amorphous In-Ga-Zn-O (In:Ga:Zn = 1:2:1), Ga atom (bonded to 4 O at 1.80 to 1.86 Å), sample 2, generated by quenching, no defect introduced by r2SCAN with semicore states (remark: such values missed their lab check; a learned potential made the glass) -> ⁷¹Ga quadrupole coupling C_Q (eQV_zz/h) -13.5 MHz
low-density amorphous InGaZnO4 (5.24 g/cm³), Ga atom (neighbours O at 1.88, 1.88 and 1.88 Å; H at 1.67 Å; nearest metal In at 3.07 Å; 1.67 Å from the defect) at an O vacancy holding one H (charge +1; as H on metal; the missing O was bonded to 1 In, 2 Ga and 1 Zn; nearest metals Ga at 2.0 Å, Ga at 2.0 Å, Zn at 2.1 Å, In at 2.4 Å and Zn at 3.7 Å) by HSE06 on r2SCAN geometries (remark: such values missed their lab check; a learned potential made the glass; the structure isn't a minimum in HSE06) -> ⁷¹Ga quadrupole coupling C_Q (eQV_zz/h) -11.6 MHz, asymmetry parameter of the nuclear quadrupole interaction 0.74